DFT results

Crystal & Space group & System & Functional & Result \\
\hline
TaZrHf$_{2}$O$_{8}$ & Amm2 & uniaxial strain ∥ [010]: -3% & PBEsol & d$_{max}$ from Zr to its first coordination shell 2.376 Å; strain averaged over the two transverse directions 1.132 % \\
ZrHfNi$_{4}$Si$_{4}$ & Cmmm & uniaxial strain ∥ [010]: +0.5% & PBEsol & d$_{max}$ from Zr to its first coordination shell 3.049 Å; strain averaged over the two transverse directions -0.191 % \\
GaZrSrSb & Amm2 & uniaxial strain ∥ [100]: -1% & PBE & d$_{max}$ from Zr to its first coordination shell 2.967 Å; strain averaged over the two transverse directions 0.576 % \\
PtZrSi$_{2}$ & Pmn2$_{1}$ & biaxially strained by -1.5% in the (001) plane & PBEsol & d$_{max}$ from Zr to its first coordination shell 3.516 Å; strain along the (001) plane normal 1.584 % \\
ordered ZrSe$_{1.5}$Te$_{0.5}$ & Cm & biaxially strained by -1% in the (100) plane & r²SCAN+D3(BJ) & d$_{max}$ from Zr to its first coordination shell 2.900 Å; strain along the (100) plane normal 0.454 % \\
ZrHf$_{5}$N$_{6}$ & P2/m & biaxially strained by -1% in the (001) plane & r²SCAN & d$_{max}$ from Zr to its first coordination shell 2.299 Å; strain along the (001) plane normal 0.848 % \\
ordered Hf$_{0.25}$Zr$_{0.75}$O$_{2}$ & Pm & biaxially strained by +2.4% in the (001) plane & PBEsol & d$_{max}$ from Zr to its first coordination shell 2.271 Å; strain along the (001) plane normal -2.238 % \\
TaZrYLu & Pmm2 & under an applied pressure of 4 GPa & r²SCAN & d$_{max}$ from Zr to its first coordination shell 3.493 Å; volumetric strain -4.699 % \\
ZrTaGe2 & Pmm2 & - & PBEsol & d$_{max}$ from Zr to its first coordination shell 3.094 Å \\
Zr$_{2}$PbBaO$_{6}$ & Pmm2 & uniaxial strain ∥ [001]: -0.8% & PBEsol & d$_{max}$ from Zr to its first coordination shell 2.162 Å; strain averaged over the two transverse directions 0.213 % \\
Zr$_{2}$ScKO$_{6}$ & Pmm2 & - & PBEsol & d$_{max}$ from Zr to its first coordination shell 2.106 Å \\
ordered Zr$_{0.25}$Ti$_{0.75}$O$_{2}$ & C222 & biaxially strained by -1.5% in the (010) plane & PBE & d$_{max}$ from Zr to its first coordination shell 2.144 Å; strain along the (010) plane normal 2.232 % \\
TiZrPb$_{2}$O$_{6}$ & Pmm2 & - & PBEsol & d$_{max}$ from Zr to its first coordination shell 2.311 Å \\
TiZrHf$_{2}$S$_{8}$ & P2/m & uniaxial strain ∥ [010]: +4.5% & PBE+D3(BJ) & d$_{max}$ from Zr to its first coordination shell 2.571 Å; strain averaged over the two transverse directions -0.828 % \\
Hf2ZrWC4 & C2/m & -1.5% biaxial strain in the (100) plane & r²SCAN & d$_{max}$ from Zr to its first coordination shell 2.290 Å; strain along the (100) plane normal 0.911 % \\
ZrCl4 & P2/c & -1.2% biaxial strain in the (010) plane & PBE+D3(BJ) & d$_{max}$ from Zr to its first coordination shell 2.681 Å; strain along the (010) plane normal 0.943 % \\